Ru2Pd2GeSi3 (space group #6)
functional: PET-OMat-S (machine-learned potential)
incompressibility: 158 GPa

MnIn2TiO6 (space group #187)
functional: revPBE
max. atomic spin moment ms: 3.530 μ_B

Zr3GeO8 (space group #121)
functional: DFT (PBEsol)
isotropic shear modulus μ (Hill approximation): 65.83 GPa
Hill-averaged Young's modulus: 179.2 GPa
single-crystal elastic constant C11: 390.6 GPa
single-crystal elastic constant C12: 185.4 GPa
single-crystal elastic constant C13: 116.5 GPa

Ga4TeSeS2 (space group #156)
functional: PET-OMAD-S+D3(BJ) (machine-learned potential)
single-crystal elastic constant C44: 18.53 GPa